Calculated properties

| crystal | space group | system | functional | remark | result |
|---|---|---|---|---|---|
| orthorhombic Sr₂PO₃N | Pnma, orthorhombic | hydrogen at an interstitial site (Hᵢ), in the growth that favours it most | r2SCAN with HSE06 band edges | - | formation energy with Fermi level at valence band top (charge +1) -1.40 eV; formation energy with Fermi level at valence band top (charge -1) 5.42 eV |
| orthorhombic Rb₂PbO₃ | Pnma, orthorhombic | oxygen vacancy (V(O)), site 8d at 0.01 0.12 0.73 | r2SCAN with HSE06 band edges | further charges may be stable | unpaired electrons (charge +2) 0.00; unpaired electrons (charge +1) 1; unpaired electrons (charge 0) 0.00 |
| orthorhombic CaAgSb | Pnma, orthorhombic | (101) slab, Sb-terminated, with Ca beneath, from the bulk band edges | HSE06 | - | ionization energy 3.1 eV |
| ferroelectric orthorhombic hafnium dioxide | - | hafnium-site nickel (Ni(Hf)) | r2SCAN with HSE06 band edges | - | zero phonon line (electron capture at charge -1) 4.26 eV; relaxation energy (electron capture at charge -1) 1.07 eV; mean phonon energy (electron capture at charge -1) 66 meV; lower bound on the Huang Rhys factor (electron capture at charge -1) 16.2; classical barrier to nonradiative capture (electron capture at charge -1) 2.39 eV; emission peak if radiative (electron capture at charge -1) 3.20 eV |
| monoclinic calcium dioxide (CaO₂) | C2/c, monoclinic | oxygen-site fluorine (F(O)) | r2SCAN with HSE06 band edges | - | transition level above valence band (+1/0) 1.09 eV; transition level below conduction band (+1/0) 4.21 eV; transition level above valence band (0/-1) 1.84 eV; transition level below conduction band (0/-1) 3.46 eV |
| rhombohedral KZn₂(BO₃)Cl₂ | R32, rhombohedral | potassium vacancy (V(K)) | r2SCAN with HSE06 band edges | - | unpaired electrons (charge +1) 0.00; unpaired electrons (charge 0) 1; unpaired electrons (charge -1) 0.00 |
| Sc4S3 | Cmmm | (110) surface, ending in half a plane of S over 2 Sc | r²SCAN | - | outer atoms move out from slab middle (S) 0.04 Å |
| orthorhombic Ti₃SnO₈ | Immm, orthorhombic | (011) slab, terminated by 2 O, with 2 Ti beneath, from the bulk band edges | r²SCAN | - | electron affinity 5.6 eV |